Calculated properties

With rev-vdW-DF2, we obtain for the SiH(CH$_3$)$_2$ adsorbate on Ir(111) (remark: some starts fell apart, so it may be short-lived) a d(Si_ads–Ir_surf), shortest of 2.42 Å, a d_C–Si of the adsorbed species of 1.89 Å and a d_Si–H of the adsorbed species of 1.51 Å.